Computed values

Formula & Space group & Case & Method & Electron work function [eV] \\
\hline
MgZr3Pt2PdAl2 & Amm2 & (010) surface, 6.2 Å film & HSE06 hybrid DFT & 3.63 \\
(010) Sc7Y3 surface & C2/m & 7.0 Å film & r2SCAN meta-GGA & 2.89 \\
(110) Ni3Sr2 surface & Cmce & 4.5 Å film & r2SCAN meta-GGA & 1.92 \\
(10-10) In3Co2 surface & P-3m1 & 11.3 Å film & r2SCAN meta-GGA & 4.27 \\